Calculated properties

We ran r2SCAN on a (110)-oriented Zr2Ti2CrN5 surface (space group #107) (6.6 Å film) (remark: not the ground state) and found that its surface energy is 1.28 J/m².